Computed values

Q: What does r2SCAN give for Ca2RhNbO6 (space group P2_1/m)?
A: The net magnetic moment μ is 0.00 μB/atom.